First-principles data

1. ScInB2N4 (I-42m, tetragonal): DFT-PBEsol average electron effective mass 0.64 m_0